Simulation summary

LAK on r2SCAN geometries predicts that an O atom (bonded to 1 In, 1 Ga and 2 Zn; 2.50 Å from the defect) at an O vacancy holding one H (charge -1; as H on metal; the missing O was bonded to 2 Ga and 1 Zn; nearest metals Zn at 1.4 Å, Ga at 1.4 Å, Ga at 2.0 Å, Zn at 3.4 Å and Zn at 3.7 Å) in non-crystalline InGaZnO<sub>4</sub> formed by cooling at 3 kelvin per picosecond (remark: such values missed their lab check; a learned potential made the glass; it may ionize in a larger cell; metals trap two of the electrons, and in HSE06 such forms are almost never as stable as charge +1) has a quadrupole coupling C_Q of ¹⁷O of 1.82 MHz.
LAK on r2SCAN geometries gives an O atom (bonded to 3 In and 1 Zn; 3.58 Å from the defect) at an O vacancy holding one H (charge -1; as H on metal; the missing O was bonded to 2 In and 2 Zn; nearest metals Ga at 1.6 Å, In at 1.6 Å, Zn at 2.1 Å, Ga at 3.2 Å and Zn at 3.4 Å) in amorphous 3:1:1 indium-gallium-zinc oxide (remark: such values missed their lab check; a learned potential made the glass; it may ionize in a larger cell; metals trap two of the electrons, and in HSE06 such forms are almost never as stable as charge +1) a quadrupole coupling C_Q of ¹⁷O of 1.90 MHz.
LAK on r2SCAN geometries gives an O atom (bonded to 2 In and 2 Zn; 2.72 Å from the defect) at an O vacancy holding one H (charge -1; as H on metal; the missing O was bonded to 3 In; nearest metals In at 2.1 Å, In at 2.1 Å, In at 2.2 Å, Ga at 3.3 Å and In at 3.3 Å) in amorphous 2:1:2 indium-gallium-zinc oxide (remark: such values missed their lab check; a learned potential made the glass; metals trap two of the electrons, and in HSE06 such forms are almost never as stable as charge +1) a quadrupole coupling C_Q of ¹⁷O of 1.61 MHz.
HSE06 on r2SCAN geometries predicts that an O atom (bonded to 3 In and 1 Zn at 1.94 to 2.24 Å) in amorphous 3:1:2 indium-gallium-zinc oxide (defect-free, melt-quenched sample 6) (remark: such values missed their lab check; a learned potential made the glass) has a quadrupole coupling C_Q of ¹⁷O of 1.99 MHz.
r²SCAN gives an O atom (bonded to 2 In, 1 Ga and 1 Zn; 3.08 Å from the defect) at interstitial H (charge -1; as H on metal; nearest metals In at 1.8 Å, Zn at 1.8 Å, Ga at 2.8 Å, In at 2.9 Å and Zn at 3.0 Å) in amorphous 4:2:3 indium-gallium-zinc oxide (remark: such values missed their lab check; a learned potential made the glass; usually not the lowest form at this charge) a quadrupole coupling C_Q of ¹⁷O of 2.33 MHz and a field-gradient asymmetry η of 0.20.
HSE06 on r2SCAN geometries predicts that an O atom (bonded to 3 In and 1 Zn at 2.11 to 2.24 Å) in amorphous 10:1:1 indium-gallium-zinc oxide (defect-free, melt-quenched sample 1) (remark: such values missed their lab check; a learned potential made the glass) has a quadrupole coupling C_Q of ¹⁷O of 3.77 MHz.
HSE06 on r2SCAN geometries predicts that an O atom (bonded to 2 In, 1 Ga and 1 Zn; 2.57 Å from the defect) at interstitial H (charge -1; as H on metal; nearest metals In at 1.8 Å, Zn at 2.0 Å, In at 2.8 Å, Ga at 2.9 Å and Zn at 3.2 Å) in amorphous 1:3:2 indium-gallium-zinc oxide (remark: such values missed their lab check; a learned potential made the glass; usually not the lowest form at this charge) has a quadrupole coupling C_Q of ¹⁷O of 3.98 MHz.
LAK on r2SCAN geometries predicts that an O atom (bonded to 2 In and 2 Ga; 3.63 Å from the defect) at interstitial H (charge +1; as a hydroxyl; nearest metals Ga at 2.4 Å, Ga at 2.5 Å, In at 2.5 Å, In at 2.6 Å and Ga at 3.1 Å) in amorphous oxide of In and Ga in the atomic ratio 1:1 (remark: such values missed their lab check; a learned potential made the glass) has a quadrupole coupling C_Q of ¹⁷O of 1.43 MHz.